{"compound": "Al4Zn3AuY2", "space_group": "P-4m2", "system": "197Au Mössbauer spectrum", "method": "r2SCAN", "quadrupole splitting (Au) [mm/s]": -1.37, "field gradient Vzz (Au) [×10²¹ V/m²]": -12.9, "field gradient's asymmetry (Au)": 0.00}
{"compound": "Sr2Cu4AuAs3", "space_group": "P-4m2", "system": "197Au Mössbauer spectrum", "method": "r2SCAN", "quadrupole splitting (Au) [mm/s]": 2.45, "field gradient Vzz (Au) [×10²¹ V/m²]": 23.1, "field gradient's asymmetry (Au)": 0.00}
{"compound": "Au3La5", "space_group": "P6_3/mcm", "system": "197Au Mössbauer spectrum", "method": "r2SCAN", "quadrupole splitting (Au) [mm/s]": -1.33, "field gradient Vzz (Au) [×10²¹ V/m²]": -11.4, "field gradient's asymmetry (Au)": 0.80}
{"compound": "IrRh9Mn2", "space_group": "P4/mmm", "system": "193Ir Mössbauer spectrum", "method": "r2SCAN", "quadrupole splitting (Ir) [mm/s]": -0.09}
{"compound": "Mg4RhIrGe2", "space_group": "P-6m2", "system": "193Ir Mössbauer spectrum", "method": "r2SCAN", "quadrupole splitting (Ir) [mm/s]": -0.67, "field gradient Vzz (Ir) [×10²¹ V/m²]": -4.33, "field gradient's asymmetry (Ir)": 0.00}
{"compound": "SnAuCa2", "space_group": "P4/mmm", "system": "197Au Mössbauer spectrum", "method": "r2SCAN", "quadrupole splitting (Au) [mm/s]": 1.13, "field gradient Vzz (Au) [×10²¹ V/m²]": 10.6, "field gradient's asymmetry (Au)": 0.00}
{"compound": "Ir2V4CN", "space_group": "P-3m1", "system": "193Ir Mössbauer spectrum", "method": "r2SCAN", "quadrupole splitting (Ir) [mm/s]": -2.31, "field gradient Vzz (Ir) [×10²¹ V/m²]": -15.0, "field gradient's asymmetry (Ir)": 0.00}
{"compound": "LaIrIn", "space_group": "C2/m", "system": "193Ir Mössbauer spectrum", "method": "r2SCAN", "quadrupole splitting (Ir) [mm/s]": 7.65, "field gradient Vzz (Ir) [×10²¹ V/m²]": 47.4, "field gradient's asymmetry (Ir)": 0.53}
{"compound": "NbPdAu2", "space_group": "P4/mmm", "system": "197Au Mössbauer spectrum", "method": "r2SCAN", "quadrupole splitting (Au) [mm/s]": -1.19, "field gradient Vzz (Au) [×10²¹ V/m²]": -11.3, "field gradient's asymmetry (Au)": 0.00}
{"compound": "Au6Mg8Sc", "space_group": "R-3", "system": "197Au Mössbauer spectrum", "method": "r2SCAN", "quadrupole splitting (Au) [mm/s]": -1.18, "field gradient Vzz (Au) [×10²¹ V/m²]": -10.9, "field gradient's asymmetry (Au)": 0.33}
{"compound": "AuNb2C", "space_group": "R-3m", "system": "197Au Mössbauer spectrum", "method": "r2SCAN", "quadrupole splitting (Au) [mm/s]": -3.18, "field gradient Vzz (Au) [×10²¹ V/m²]": -30.0, "field gradient's asymmetry (Au)": 0.00}
{"compound": "Y3Mg2RhIr2Sn", "space_group": "Amm2", "system": "193Ir Mössbauer spectrum", "method": "r2SCAN", "quadrupole splitting (Ir) [mm/s]": -3.97, "field gradient Vzz (Ir) [×10²¹ V/m²]": -23.2, "field gradient's asymmetry (Ir)": 0.83}
{"compound": "AuPd8Sb2", "space_group": "Cm", "system": "197Au Mössbauer spectrum", "method": "r2SCAN", "quadrupole splitting (Au) [mm/s]": 1.11, "field gradient Vzz (Au) [×10²¹ V/m²]": 10.2, "field gradient's asymmetry (Au)": 0.39}
{"compound": "AuSH", "space_group": "Aem2", "system": "197Au Mössbauer spectrum", "method": "r²SCAN+rVV10", "quadrupole splitting (Au) [mm/s]": -5.25, "field gradient Vzz (Au) [×10²¹ V/m²]": -49.1, "field gradient's asymmetry (Au)": 0.21}
{"compound": "AuI7", "space_group": "P-1", "system": "197Au Mössbauer spectrum", "method": "r²SCAN+rVV10", "quadrupole splitting (Au) [mm/s]": 1.18, "field gradient Vzz (Au) [×10²¹ V/m²]": 9.75, "field gradient's asymmetry (Au)": 0.97}
{"compound": "AuRh2Nb3", "space_group": "P4/mmm", "system": "197Au Mössbauer spectrum", "method": "r2SCAN", "quadrupole splitting (Au) [mm/s]": -2.08, "field gradient Vzz (Au) [×10²¹ V/m²]": -19.6, "field gradient's asymmetry (Au)": 0.00}